Simulation summary

CdGa2Se4 in R3 was studied in r²SCAN with spin-orbit coupling, where its linear spin-splitting coefficient at the conduction band minimum (r2SCAN) equals 0.04 eV Å, its Rashba contribution to the spin texture at the conduction band edge (r2SCAN) equals 0.00 % and its valley splitting energy at the top of the valence band with the r2SCAN meta-GGA equals 0.000 meV.